CsNiFeAs<sub>2</sub> [I-4m2] / DFT-PBEsol (remark: doubtful: it includes the strain energy of another functional's geometry) / E<sub>form</sub> -0.37 eV/atom
CaNaO<sub>2</sub> [P4/mmm] / PBE+D4 / E<sub>form</sub> -1.85 eV/atom
Ir<sub>2</sub>Si [P6<sub>3</sub>/mmc] / SevenNet-0 (machine-learned potential) / E<sub>form</sub> -0.32 eV/atom
AuCuSn<sub>2</sub> [P-3m1] / DFT-PBEsol / E<sub>form</sub> -0.15 eV/atom